Calculated properties

According to r2SCAN meta-GGA, MgPd7As2 (space group I4/mmm, tetragonal) has an ω_p of 4.2 eV, a Fermi-surface rms of the electron group velocity of 0.60 ×10⁶ m/s, a logarithmic average phonon frequency ω_log of 12 meV, a coupling-weighted RMS phonon energy of 15 meV, a λ⟨ω²⟩ of 52 meV² and a phonon energy at which the cumulative electron-phonon coupling λ(ω) reaches half its total of 12 meV. According to r2SCAN+rVV10, La3NSe3 (space group C2/m) (remark: has imaginary modes) has a largest imaginary phonon frequency of -43 cm⁻¹, a phonon cut-off frequency ν_max of 551 cm⁻¹ and a highest Γ-point LO phonon wavenumber of 551 cm⁻¹. According to HSE06 + SOC, hole carriers in Cu2ZnSnTe2Se2 (space group C2, monoclinic) has a maximum power factor per unit relaxation time (PF/τ) for Seebeck magnitudes ≥ 100 μV/K at 300 K of 4.9 ×10¹⁰ W/(m K² s) and a maximum power factor per unit relaxation time (PF/τ) for Seebeck magnitudes ≥ 100 μV/K at 600 K of 20 ×10¹⁰ W/(m K² s). According to r2SCAN meta-GGA, monoclinic fergusonite-type HoNbO4 has a single-axis rms displacement u_rms (Ho, 298 K) of 0.064 Å, a single-axis rms displacement u_rms (Nb, 298 K) of 0.062 Å and a single-axis rms displacement u_rms (O, 298 K) of 0.081 Å.